Computed values

cubic ZrRuRhGa (space group F-43m, no. 216), under +2.25% shear between [110] and [001] / SCAN / density of states within about 0.2 eV of the Fermi energy 0.082 states/eV per atom
trigonal NbSnS₂Se₂ (space group P-3m1, no. 164) / r2SCAN+D3(BJ) / formation energy from the elements -0.76 eV/atom
orthorhombic MgCaZn₃O₅ (space group Imm2, no. 44) / r²SCAN / electron band mass 0.30 m₀
monoclinic Sr₂LaNbO₆ (space group C2/m, no. 12) / EV93 (remark: doubtful) / electron band mass 1.05 m₀
Y2Co2SiGe (space group Imma) / PET-OMat-S (machine-learned potential) / atomic volume 17.8 Å3/atom
rhombohedral KTlO₂ (space group R-3m, no. 166) / B3LYP / lowest zone-centre optic mode frequency (negative when imaginary) 98.17 cm⁻¹
rhombohedral LaPdAuZn (space group R3m, no. 160) / MS1 / density of states within about 0.2 eV of the Fermi energy 0.500 states/eV per atom / mean magnitude of the group velocity on the Fermi surface 5.774 10⁵ m/s
trigonal NbW₂AlN₄ (space group P3m1, no. 156) / PBEsol (remark: doubtful: the cell is unstable against strain in DFT) / C11 261.7 GPa / C12 252.1 GPa / C13 202.4 GPa / C33 576.1 GPa / C44 -14.71 GPa
Cu4S3O (space group I-42m), at 7.5 GPa / HSE06 / atomic volume 14.8 Å3/atom
Na2WO4 (space group I-42m) / PBEsol / lowest zone-centre optic mode frequency (negative when imaginary) 114.2 cm⁻¹
cubic La₆LuScO₂ (space group Fm-3m, no. 225), -1% isotropic strain within the (001) plane / HSE06 / atomic volume 27.1 Å3/atom
tetragonal RbCu₄S₃ (space group P4/mmm, no. 123) / revTPSS (remark: doubtful: the average over energy may be far from the value at the Fermi level itself, and can even change the other way) / density of states within about 0.2 eV of the Fermi energy 0.533 states/eV per atom